Crystal; System; Functional; Remark; Result
OH-covered Si/Ti-terminated Ti5Si3(0001); 1.44 nm² cell; optB88-vdW//rev-vdW-DF2; "not checked against measurements; its magnetic state may differ from rev-vdW-DF2's"; "mean formation energy per adsorbate (4.2 per nm², against H2O(g) and H2(g)) -1.84 eV; mean formation energy per adsorbate (6.3 per nm², against H2O(g) and H2(g)) -1.58 eV"
Br-adatom-covered C49-TiSi2(021) (Si-terminated, axes a < c < b); 1.36 nm² cell; optB88-vdW//rev-vdW-DF2; "not checked against measurements; the surface itself rearranges"; "mean formation energy per adsorbate (8.8 per nm², against Br2(g)) -1.66 eV; mean formation energy per adsorbate (9.6 per nm², against Br2(g)) -1.57 eV"
SiCl adsorbed on Ir(111); 1.03 nm² cell; rev-vdW-DF2; at best metastable in rev-vdW-DF2; mean formation energy per adsorbate (10.7 per nm², against SiH4(g), HCl(g) and H2(g)) -2.16 eV
CH3O/γ-TiAl(110) (Al-terminated); 1.37 nm² cell; optB88-vdW//rev-vdW-DF2; "not checked against measurements; the surface itself rearranges; may be far too high, as forms that rebuild the surface were set aside"; mean formation energy per adsorbate (12.4 per nm², against CH4(g), H2O(g) and H2(g)) 0.04 eV